Calculations on a neutral Ta-on-Mo antisite in TaNbMoP3 (Amm2) (30-atom cell) with HSEsol yield a density of electronic states g(E) within roughly 0.4 eV on either side of the Fermi level of 0.243 states/eV per atom.